DFT-r2SCAN gives ScHfNi10 in Pmmm a dNN(Ni–Ni) of 2.32 Å, a minimum hafnium–nickel bond distance d_min of 2.70 Å and a minimum scandium–nickel bond distance d_min of 2.71 Å.
DFT-r2SCAN predicts that La5RuSi2 in Pbam (remark: metallic, and in good metals electrons carry most of the heat) has a K/G of 2.14, a longitudinal acoustic velocity of 3.74 km/s, a vt of 2.01 km/s, a Debye sound velocity vD of 2.24 km/s, a Debye temperature θD of 219 K and a κ_min of 0.46 W m⁻¹ K⁻¹.
DFT-r2SCAN gives Rh5Ge3 in Pbam an interband contribution to ε2 at 3 eV of 12 and an interband contribution to ε2 at 5 eV of 9.9.
DFT-r2SCAN predicts that Bi2PdO5 in Pnma has a Bi 6s PDOS per atom integrated over occupied states of 1.7, an occupied Bi 6s band center relative to the valence band maximum of -8.65 eV, a Bi 6p PDOS per atom integrated over occupied states of 1.4, an occupied Bi 6p band center relative to the valence band maximum of -3.50 eV, a Pd 4d PDOS per atom integrated over occupied states of 7.8 and an occupied Pd 4d band center relative to the valence band maximum of -4.06 eV.
DFT-r2SCAN gives ordered Hf1.5Zr0.5Ge in Fmm2 an avg. Im ε_inter for λ from 800 to 2500 nm of 24.
r2SCAN+rVV10 gives Ba2(H2PO3)2(C2O4) in C2/c a C46 of -2.0 GPa.
DFT-r2SCAN predicts that Ag2MnAsS4 in I-4 has a net magnetic moment μ of 0.50 μB per atom.
DFT-r2SCAN gives Sc2NTe in R-3m a volume per atom of 17.3 Å³ per atom.